DFT results

An N atom (in C8H18N2Ni; bonded to 2 C and Ni; one of 2 alike) of the adsorbed product of the step Si-H* + Ni(iPr-amd)2 → Si-Ni(iPr-amd)* + HiPr-amd (iPr-amd = N,N'-diisopropylacetamidinato) on Si(100)-(2×1), with one H on each dimer atom (coverage 0.85 per nm²) was studied in r2SCAN ΔSCF on r2SCAN+rVV10 geometries (remark: not checked against measurements; the product may have lower forms), where its ΔBE(N 1s) vs. gas-phase NH3 (reference N bonded to 3 H) equals -3.07 eV, its initial-state contribution to the N 1s core-level shift relative to N bonded to 3 H in gas-phase NH3 equals 0.91 eV and its screening contribution to the N 1s binding energy shift with respect to N bound to 3 H atoms in gaseous NH3 equals -3.98 eV.
The complex formed by substitutional N on the P site and a H interstitial defect (N_{P}–H_{i}) in GaP (charge -1, atom: N with 4 Ga at 1.99 to 2.09 Å, part of the defect) was studied in r2SCAN ΔSCF (remark: such values missed their lab check; one k-point can split like atoms by about 0.3 eV), where its N 1s core-level binding energy shift relative to substitutional N on the P site in charge state 0 equals -0.77 eV, its initial-state contribution to the N 1s core-level shift relative to substitutional N on the P site in charge state 0 equals -0.78 eV and its final-state contribution to the N 1s core-level shift relative to N on the P site in charge state 0 equals 0.01 eV.
Substitutional Rh on the Ga site (RhGa) in GaN (charge +2, atom: N with 1 Rh at 1.92 Å and 3 Ga at 2.02 Å, 1.9 Å from the defect) was studied in PBEsol ΔSCF on r2SCAN geometries (remark: such values missed their lab check; less sure, as charge may have moved towards the hole), where its ΔE_B(N 1s) relative to the perfect crystal equals 1.49 eV.
An N atom (in C4H13HfN2O; bonded to 2 C and Hf, and to Ga of the surface) of the adsorbed product of the step O-Hf(NMe2)3* + H2O → O-Hf(NMe2)2(OH)* + HNMe2 (earlier: Hf(NMe2)4 binds at O-H and loses NMe2 as HNMe2) on amorphous InGaZnO4 with 6.9 OH per nm² (coverage 0.86 per nm²) was studied in HSE06 ΔSCF on r2SCAN+rVV10 geometries (remark: not checked against measurements; one small patch, and a learned potential made the glass; the surface is metastable, as it has a lower form; the product may have lower forms), where its N 1s CLS vs. the N site with one Hf and 2 C as bonded neighbours in gas-phase TDMAHf equals 0.76 eV.
Within HSE06 ΔSCF, an N atom (bonded to 2 Si at 1.73 to 1.74 Å and 1 Ga at 1.88 Å; 0.0 Å from the defect's centre; 1.1 Å into the amorphous Si3N4 from the interface at the metal face (0001) of Al0.25Ga0.75N) at an N dangling bond (backed by two Si and one Ga) (charge -1; 1.1 Å into the amorphous Si3N4 from the interface at the metal face (0001) of Al0.25Ga0.75N) in a stack of slab of Al0.25Ga0.75N with Si3N4-covered polar faces (remark: atoms' shifts narrowly missed their lab check; one small model of the interface) is found to have a N 1s CLS vs. the same atom with the defect absent of -2.33 eV.
An N atom (in C12H29N3Ta; bonded to 2 C and Ta) of the adsorbed product of the step Ta(NtBu)(NEt2)3 → Ta(NtBu)(NEt2)2* + NEt2* on bare TiN(100) surface (surface coverage 0.86 nm⁻²) was studied in PBEsol ΔSCF on r2SCAN+rVV10 geometries (remark: not checked against measurements; the product may have lower forms; the hole is probably overscreened in this small cell), where its core-level N 1s binding-energy shift (relative to N bonded to 2 C and Ta in gaseous Ta(NtBu)(NEt2)3, after adding the adsorbate-free surface's work function) equals -0.86 eV.
Within HSE06 ΔSCF on r2SCAN+rVV10 geometries, an N atom (in C8H25N4Sn; bonded to 2 C and Sn, and to Hf of the surface) of reacted Sn(NMe2)4 (turned into C8H25N4Sn (with H from the slab, on Hf and O)) on hydroxylated monoclinic HfO2(001), with 7.6 bridging OH per nm² (coverage 0.95 per nm²) (remark: not checked against measurements; other products may be lower) is found to have a shift in N 1s binding energy from that of N bonded to 2 C and Sn in tetrakis(dimethylamido)tin(IV) vapour of -0.05 eV.
Within PBEsol ΔSCF on HSE06 geometries, an N atom (bonded to 3 Si at 1.67 to 1.73 Å; 4.3 Å from the defect's centre; 3.7 Å into the amorphous Si3N4 from the other interface) at interstitial H (charge -1; 4.6 Å into the amorphous Si3N4 from the interface) in a stack of Si3N4 on Si(001) (remark: atoms' shifts narrowly missed their lab check; one small model of the interface) is found to have a N 1s CLS vs. mean BE inside defect-free a-Si3N4 of -0.65 eV, a N 1s core-level shift in the initial-state approximation, relative to the average for atoms inside the amorphous Si3N4 in the absence of the defect of -0.76 eV and a core-hole relaxation contribution to the N 1s chemical shift vs. the defect-free a-Si3N4 interior average of 0.11 eV.
Within r2SCAN ΔSCF, the complex formed by substitutional N on the Se site and a missing Se atom (NSe–VSe) in ZnSe (charge +1, atom: N with 4 Zn at 1.91 to 1.99 Å, part of the defect) (remark: such values missed their lab check) is found to have a N 1s core-level binding energy shift relative to substitutional N on the Se site in charge state -1 of 0.73 eV, an initial-state contribution to the N 1s core-level shift relative to substitutional N on the Se site in charge state -1 of 0.72 eV and a final-state contribution to the N 1s core-level shift relative to N on the Se site in charge state -1 of 0.01 eV.
Within HSE06 ΔSCF on r2SCAN+rVV10 geometries, an N atom (in C11H24N3Zr; bonded to 2 C and Zr; N-C 1.44 Å, N-Zr 2.08 Å) of reacted ZrCp(NMe2)3 (turned into C11H24N3Zr (with H from the slab, on O)) on amorphous SiO2 surface at a coverage of 4.1 OH per nm² (surface coverage 0.69 nm⁻²) (remark: not checked against measurements; one small patch, and a learned potential made the glass; the surface is metastable, as it has a lower form; other products may be lower) is found to have a ΔBE N 1s vs. isolated ZrCp(NMe2)3 molecule (N bonded to 2 C and Zr, 3-atom average) of -0.48 eV.
An N atom (in C10H31N5Ta, which has no bond to the surface; bonded to 2 C and Ta; N-C 1.45 Å, N-Ta 1.99 Å; one of 3 alike) of reacted Ta(NMe2)5 (turned into C10H31N5Ta (with H from the slab, with no bond to the surface)) on Ru(0001), with a full layer of H in fcc hollows (coverage 0.99 per nm²) was studied in PBEsol ΔSCF on r2SCAN+rVV10 geometries (remark: not checked against measurements; other products may be lower; the hole is probably overscreened in this small cell; a charge-transfer final state, so the main line may lie higher), where its core-level N 1s binding-energy shift (relative to N bonded to 2 C and Ta in gaseous Ta(NMe2)5, a mean over 5 such atoms, after adding the adsorbate-free surface's work function) equals 2.03 eV.
An N atom (bonded to 2 C and Hf, and to Si of the surface; one of 2 alike) of intact adsorbed Hf(NEtMe)4 on bare NiSi (010) substrate (Pnma axes, b < a, c) (surface coverage 0.44 nm⁻²) was studied in RPBE ΔSCF on r2SCAN+rVV10 geometries (remark: not checked against measurements; the thin slab distorts; the surface is metastable, as it has a lower form), where its core-level N 1s binding-energy shift (relative to N bonded to 2 C and Hf in gaseous Hf(NEtMe)4, after adding the adsorbate-free surface's work function) equals 1.24 eV.
The complex formed by substitutional Be on the Al site and substitutional Sc on the Al site (BeAl–ScAl) in AlN (charge -1, atom: N with 1 Be at 1.78 Å, 2 Al at 1.84 Å and 1 Sc at 2.01 Å, 1.8 Å from the defect) was studied in HSE06 ΔSCF on r2SCAN geometries (remark: such values missed their lab check), where its ΔE_B(N 1s) relative to the perfect crystal equals -1.36 eV.
Within PBEsol ΔSCF on HSE06 geometries, an N atom (bonded to 1 Al at 1.87 Å and 3 Ga at 1.93 to 1.99 Å; 3.3 Å from the defect's centre; 1.1 Å into the Al0.25Ga0.75N from the interface at the Ga face (0001) of GaN) at an N vacancy (charge -1; 1.6 Å into the GaN from the interface at the Ga face (0001) of GaN) in a stack of epitaxial Al0.25Ga0.75N constrained to the in-plane lattice of its GaN(0001) substrate (remark: atoms' shifts narrowly missed their lab check; one small model of the interface; the alloy is an ordered stand-in; includes this model's interface dipole) is found to have a N 1s XPS peak shift towards higher binding energy from the mean peak position inside defect-free GaN of -0.69 eV, a ΔE_init(N 1s) relative to the mean binding energy inside defect-free GaN of -0.66 eV and a contribution of final-state effects to the nitrogen 1s XPS peak shift from the mean position inside the GaN without the defect of -0.03 eV.
An N atom (bonded to H, N and C; donating an H bond to O) of intact adsorbed benzotriazole on hydroxylated (-111) surface of monoclinic ZrO2 with 4.5 bridging OH groups per nm² (surface coverage 0.75 nm⁻²) was studied in r2SCAN ΔSCF on r2SCAN+rVV10 geometries (remark: not checked against measurements; at best metastable, as a reacted form is lower; a bond of the surface opens), where its core-level N 1s binding-energy shift (relative to N bonded to H, C and N in gaseous benzotriazole) equals -1.52 eV, its initial-state part of the N 1s shift (relative to N bonded to H, C and N in gaseous benzotriazole) equals -0.18 eV and its final-state (screening) part of the N 1s shift (relative to N bonded to H, C and N in gaseous benzotriazole) equals -1.34 eV.
Within r2SCAN ΔSCF, an N atom (bonded to 6 Ti at 2.07 to 2.12 Å; 3.0 Å from the defect's centre; 2.1 Å into the electrode from the electrode's outer plane against the amorphous HfO2) at an N vacancy (4.2 Å into the electrode from the electrode's outer plane against the amorphous HfO2) in a stack of a-HfO2/a-SiO2 capacitor with TiN(001) top and bottom electrodes and an extra 1.7 O atoms per nm² (remark: atoms' shifts narrowly missed their lab check; one small model of the interface; the stack has a lower, rebuilt form) is found to have a N 1s CLS vs. the same atom with the defect absent of 0.11 eV.
Within HSE06 ΔSCF on r2SCAN+rVV10 geometries, an N atom (in C6H16N2Zr; bonded to 2 C and Zr; accepting an H bond from O; one of 2 alike) of the adsorbed product of the step O-H* + O-Zr(NEtMe)3* → (O)2Zr(NEtMe)2* + HNEtMe (earlier: Zr(NEtMe)4 binds at O-H and loses NEtMe as HNEtMe) on hydroxyl-covered hexagonal La2O3(0001) bearing 10.0 OH groups per square nanometer (surface coverage 0.83 nm⁻²) (remark: not checked against measurements; one of several forms of this termination; the surface is metastable, as it has a lower form; the product may have lower forms; a little less sure, as it converged slowly) is found to have a N 1s BE shift (ref. N bonded to 2 C and Zr in TEMAZ gas) of -1.86 eV.
Within r2SCAN ΔSCF on HSE06 geometries, an N atom (bonded to 2 Si at 1.73 to 1.74 Å and 1 Ga at 1.88 Å; 2.9 Å from the defect's centre; 1.1 Å into the amorphous Si3N4 from the interface at the Ga face (0001) of GaN) at an N dangling bond (backed by two Si and one Ga) (charge -1; 1.3 Å into the amorphous Si3N4 from the interface at the Ga face (0001) of GaN) in a stack of slab of GaN with Si3N4-covered polar faces (remark: atoms' shifts narrowly missed their lab check; one small model of the interface; includes this model's interface dipole) is found to have a N 1s XPS peak shift towards higher binding energy from the mean peak position inside defect-free GaN of -1.00 eV.
Within r2SCAN ΔSCF on r2SCAN+rVV10 geometries, an N atom (in C6H18N3Sn; bonded to 2 C and Sn) of reacted Sn(NMe2)4 (split into C6H18N3Sn (on Al) and C2H6N (on Al)) on Al(111) (clean surface) (surface coverage 0.91 nm⁻²) (remark: not checked against measurements; other products may be lower; the hole is probably overscreened in this small cell; a charge-transfer final state, so the main line may lie higher) is found to have a N 1s BE shift vs. N bonded to 2 C and Sn in Sn(NMe2)4(g) (WF of adsorbate-free surface added) of -1.59 eV and a final-state (screening) part of the N 1s shift (relative to N bonded to 2 C and Sn in gaseous Sn(NMe2)4, after adding the adsorbate-free surface's work function) of -1.90 eV.
Within r2SCAN ΔSCF, the complex formed by substitutional N on the O site and a missing O atom (NO–VO) in zircon (ZrSiO4) (charge +3, atom: N with 1 O at 1.56 Å, 1 Si at 1.81 Å and 2 Zr at 2.25 to 2.38 Å, part of the defect) (remark: such values missed their lab check) is found to have a N 1s core-level binding energy shift relative to substitutional N on the O site in charge state -1 of 5.09 eV, an initial-state contribution to the N 1s core-level shift relative to substitutional N on the O site in charge state -1 of 4.87 eV and a final-state contribution to the N 1s core-level shift relative to N on the O site in charge state -1 of 0.22 eV.
Within HSE06 ΔSCF, an N atom (bonded to 3 Si at 1.72 to 1.77 Å; 3.3 Å from the defect's centre; 4.0 Å into the amorphous Si4O5N2 from the interface) at an N dangling bond (backed by two Si) with S in place of the N (charge 0; 4.0 Å into the amorphous Si4O5N2 from the interface) in a stack of Si4O5N2/Si(001) (remark: atoms' shifts narrowly missed their lab check; one small model of the interface) is found to have a N 1s CLS vs. the same atom with the defect absent of 0.13 eV.
An N atom (in a molecule with no bond to the surface; bonded to 2 C and Hf; accepting an H bond from N; one of 4 alike) of intact adsorbed Hf(NEtMe)4 on β-Si3N4(0001) (6.0 NH2/nm², 6.0 NH/nm²) (surface coverage 0.67 nm⁻²) was studied in HSE06 ΔSCF on r2SCAN+rVV10 geometries (remark: not checked against measurements), where its nitrogen 1s core-level shift (CLS) from the N site with 2 C and one Hf as nearest neighbours in an isolated Hf(NEtMe)4 molecule equals -0.67 eV.
N on O's site next to N on O's site in rhombohedral LaAlO3 [R-3c] (charge 0, atom: N with 1 N at 1.67 Å, 2 Al at 1.89 to 2.10 Å and 4 La at 2.50 to 2.99 Å, part of the defect) was studied in r2SCAN ΔSCF (remark: such values missed their lab check), where its N 1s core-level binding energy shift relative to substitutional N on the O site in charge state -1 equals 2.22 eV, its initial-state contribution to the N 1s core-level shift relative to substitutional N on the O site in charge state -1 equals 2.22 eV and its final-state contribution to the N 1s core-level shift relative to N on the O site in charge state -1 equals 0.00 eV.
Be on B's site next to interstitial H in h-BN [P63/mmc] (at the measured lattice, charge 0, atom: N with 1 H at 1.03 Å, 2 B at 1.48 Å and 1 Be at 1.65 Å, 1.0 Å from the defect) was studied in r2SCAN ΔSCF (remark: such values missed their lab check), where its ΔE_B(N 1s) relative to the perfect crystal equals 1.29 eV, its initial-state contribution to the N 1s core-level shift relative to the perfect crystal equals 0.94 eV and its core-hole screening component of the nitrogen 1s XPS chemical shift vs. the defect-free crystal equals 0.35 eV.
An N atom (in C2H5N; bonded to 2 C, and to 3 Ta of the surface) of reacted SiMe2(NMe2)2 (split into C4H12NSi (on Ta), C2H5N (on Ta) and H (on Ta)) on bare Ta(110) (coverage 0.81 per nm²) was studied in PBEsol ΔSCF on r2SCAN+rVV10 geometries (remark: not checked against measurements; other products may be lower), where its E_B(N 1s) + Φ(adsorbate-free surface) − E_B(N 1s, N bonded to 2 C and Si in SiMe2(NMe2)2 gas) equals -0.13 eV.
Within PBEsol ΔSCF on HSE06 geometries, an N atom (bonded to 3 Si at 1.68 to 1.77 Å; bonded to the added Si; 6.5 Å into the amorphous Si3N4 from the other interface) at interstitial Si (charge 0; 6.6 Å into the amorphous Si3N4 from the interface) in a stack of Si3N4 capped with SiO2 (remark: atoms' shifts narrowly missed their lab check; one small model of the interface; includes a wider rearrangement of the stack; a bond of the stack has broken; not converged with the cell's size) is found to have a N 1s CLS vs. the same atom with the defect absent of -0.54 eV and an initial-state component of the N 1s CLS vs. the same atom in the defect-free cell of -0.12 eV.
Within r2SCAN ΔSCF on HSE06 geometries, an N atom (bonded to 1 N at 1.26 Å and 2 Ga at 2.02 to 2.08 Å; 1.6 Å from the defect's centre; 5.7 Å into the GaN from the interface at the N face (000-1) of GaN) at a Ga vacancy (charge +3; 4.2 Å into the GaN from the interface at the N face (000-1) of GaN) in a stack of Al2O3 on GaN(0001) (remark: atoms' shifts narrowly missed their lab check; one small model of the interface; the glass has partly ordered; atoms move off their sites; not converged with the cell's size) is found to have a N 1s CLS vs. the same atom with the defect absent of 2.50 eV.
Within r2SCAN ΔSCF on HSE06 geometries, an N atom (bonded to 1 Si at 1.70 Å and 3 Ga at 2.03 to 2.08 Å; bonded to the added Si; 1.3 Å into the GaN from the interface at the Ga face (0001) of GaN) at a Ga dangling bond (backed by three N) with Si in place of the Ga (charge +2; 1.3 Å into the GaN from the interface at the Ga face (0001) of GaN) in a stack of slab of GaN with SiO2-covered polar faces (remark: atoms' shifts narrowly missed their lab check; one small model of the interface) is found to have a N 1s XPS peak shift towards higher binding energy from the mean peak position inside defect-free GaN of 1.42 eV.
Within PBEsol ΔSCF on r2SCAN+rVV10 geometries, an N atom (bonded to 2 C and Zr, and to Ir of the surface; one of 2 alike) of intact adsorbed Zr(NEtMe)4 on Ir(111) (clean surface) (surface coverage 0.63 nm⁻²) (remark: not checked against measurements) is found to have a core-level N 1s binding-energy shift (relative to N bonded to 2 C and Zr in gaseous Zr(NEtMe)4, after adding the adsorbate-free surface's work function) of 0.84 eV.
An N atom (bonded to 2 C and Zr, and to Ti of the surface; one of 3 alike) of intact adsorbed Zr(NMe2)4 on bare C54-TiSi2(001) (coverage 0.64 per nm²) was studied in r2SCAN ΔSCF on r2SCAN+rVV10 geometries (remark: not checked against measurements; the thin slab distorts; the surface is metastable, as it has a lower form; a bond of the surface opens), where its N 1s binding energy plus the adsorbate-free surface's work function, minus the 1s binding energy of N bonded to 2 C and Zr in gas-phase Zr(NMe2)4 equals -0.34 eV, its initial-state part of the N 1s shift (relative to N bonded to 2 C and Zr in gaseous Zr(NMe2)4, after adding the adsorbate-free surface's work function) equals 1.60 eV and its final-state (screening) part of the N 1s shift (relative to N bonded to 2 C and Zr in gaseous Zr(NMe2)4, after adding the adsorbate-free surface's work function) equals -1.94 eV.
The complex formed by substitutional N on the O site and a H interstitial defect (N_{O}–H_{i}) in C-type Sc2O3 (charge 0, atom: N with 1 H at 1.03 Å, 4 Sc at 2.14 to 2.21 Å and 1 O at 2.76 Å, part of the defect) was studied in HSE06 ΔSCF on r2SCAN geometries (remark: such values missed their lab check), where its N 1s core-level binding energy shift relative to substitutional N on the O site in charge state -1 equals 1.86 eV.
An N atom (in FN; bonded to F, and to O of the surface) of reacted NF3 (split into FN (on O) and 2 × F (on Zn)) on pristine wurtzite ZnO(10-10) (surface coverage 0.75 nm⁻²) was studied in r2SCAN ΔSCF on r2SCAN+rVV10 geometries (remark: not checked against measurements; other products may be lower; less sure, as electrons probably drifted into a level that the hole pulls down; functionals disagree widely), where its ΔBE(N 1s) vs. gas-phase NF3 (reference N bonded to 3 F) equals -6.40 eV and its screening contribution to the N 1s binding energy shift with respect to N bound to 3 F atoms in gaseous NF3 equals -4.88 eV.